Crystal; Symmetry; Functional; Result
Rb2ZnSi3O8; P1; r²SCAN; "electrons per atom (filled shells, O 2p) 5.2; band centre from the valence band top (filled shells, O 2p) -2.85 eV"
triclinic C20H17NO2; No. 1; r2SCAN+rVV10; "electrons per atom (filled shells, N 2p) 3.6; band centre from the valence band top (filled shells, N 2p) -4.41 eV"
orthorhombic ScCm2NbO7; No. 74; r²SCAN; "electrons per atom (filled shells, Nb 4d) 2.5; band centre from the valence band top (filled shells, Nb 4d) -4.79 eV; electrons per atom (filled shells, O 2p) 4.9; band centre from the valence band top (filled shells, O 2p) -3.05 eV"
monoclinic K2Mg3Br8; No. 12; r2SCAN+rVV10; "electrons per atom (filled shells, K 3p) 6.0; band centre from the valence band top (filled shells, K 3p) -11.84 eV; electrons per atom (filled shells, Br 4p) 5.7; band centre from the valence band top (filled shells, Br 4p) -1.31 eV"
ScFeCoP2; I-4m2; r²SCAN; "electrons per atom (filled shells, Sc 3d) 2.0; band centre from the Fermi level (filled shells, Sc 3d) -2.99 eV; electrons per atom (filled shells, Fe 3d) 7.1; band centre from the Fermi level (filled shells, Fe 3d) -2.28 eV; electrons per atom (filled shells, Co 3d) 8.0; band centre from the Fermi level (filled shells, Co 3d) -2.62 eV"
monoclinic Cs2Ni3F8; No. 12; r2SCAN+U; "electrons per atom (filled shells, Cs 5p) 6.0; band centre from the valence band top (filled shells, Cs 5p) -5.97 eV; electrons per atom (filled shells, Ni 3d) 8.1; band centre from the valence band top (filled shells, Ni 3d) -1.78 eV; electrons per atom (filled shells, F 2p) 5.8; band centre from the valence band top (filled shells, F 2p) -2.84 eV"
monoclinic Sr2Ag6ZnGa; No. 12; r²SCAN; "electrons per atom (filled shells, Ga 4p) 3.0; band centre from the Fermi level (filled shells, Ga 4p) -2.26 eV"
cubic Rb2KAsF6; No. 225; r²SCAN; "electrons per atom (filled shells, Rb 4p) 6.0; band centre from the valence band top (filled shells, Rb 4p) -10.03 eV; electrons per atom (filled shells, K 3p) 6.0; band centre from the valence band top (filled shells, K 3p) -11.69 eV; electrons per atom (filled shells, As 4s) 1.8; band centre from the valence band top (filled shells, As 4s) -7.13 eV"
orthorhombic Bi2TiO5; No. 63; r²SCAN; "electrons per atom (filled shells, Bi 6s) 1.7; band centre from the valence band top (filled shells, Bi 6s) -8.43 eV; electrons per atom (filled shells, Bi 6p) 1.3; band centre from the valence band top (filled shells, Bi 6p) -3.98 eV; electrons per atom (filled shells, Ti 3d) 2.0; band centre from the valence band top (filled shells, Ti 3d) -3.15 eV"
monoclinic Li4MnV3(PO4)4; No. 6; r2SCAN+U; "electrons per atom (filled shells, Mn 3d) 5.2; band centre from the valence band top (filled shells, Mn 3d) -3.72 eV; electrons per atom (filled shells, V 3d) 3.5; band centre from the valence band top (filled shells, V 3d) -0.81 eV; electrons per atom (filled shells, P 3p) 1.1; band centre from the valence band top (filled shells, P 3p) -8.13 eV"
K3ScSi2O7; P63/mmc; r²SCAN; "electrons per atom (filled shells, O 2p) 5.2; band centre from the valence band top (filled shells, O 2p) -2.32 eV"
monoclinic V6Cr2Ga; No. 12; r²SCAN; "electrons per atom (filled shells, Ga 4p) 2.8; band centre from the Fermi level (filled shells, Ga 4p) -3.03 eV"
Ba4La2Cu2O9; P-4n2; r2SCAN+U; "electrons per atom (filled shells, Cu 3d) 9.3; band centre from the valence band top (filled shells, Cu 3d) -3.54 eV; electrons per atom (filled shells, O 2p) 5.1; band centre from the valence band top (filled shells, O 2p) -1.64 eV"
defect chalcopyrite HgGa2Te4; -; r2SCAN+rVV10; "electrons per atom (filled shells, Hg 5d) 10; band centre from the valence band top (filled shells, Hg 5d) -6.90 eV; electrons per atom (filled shells, Ga 4s) 1.2; band centre from the valence band top (filled shells, Ga 4s) -7.01 eV; electrons per atom (filled shells, Ga 4p) 1.9; electrons per atom (filled shells, Te 5s) 1.7"
tetragonal SrInSn2; No. 123; r²SCAN; "electrons per atom (filled shells, In 5s) 1.4; band centre from the Fermi level (filled shells, In 5s) -4.69 eV; electrons per atom (filled shells, In 5p) 1.8; band centre from the Fermi level (filled shells, In 5p) -3.72 eV; electrons per atom (filled shells, Sn 5s) 1.6; band centre from the Fermi level (filled shells, Sn 5s) -6.93 eV"
tetragonal Mg2NiRh; No. 123; r²SCAN; "electrons per atom (filled shells, Ni 3d) 9.1; band centre from the Fermi level (filled shells, Ni 3d) -1.33 eV; electrons per atom (filled shells, Rh 4d) 8.9; band centre from the Fermi level (filled shells, Rh 4d) -1.89 eV"